We ran GGA-PBEsol on Al4AsP3 in P-43m (-0.75% biaxial strain in the (111) plane) (remark: without LO-TO splitting) and found that its maximum zone-center phonon frequency (no LO-TO splitting) is 431 cm^-1.

We ran r²SCAN on Si2CGe in I-42d (+2% biaxial strain in the (001) plane, other dimensions held) and found that its electron band mass is 0.26 m_e.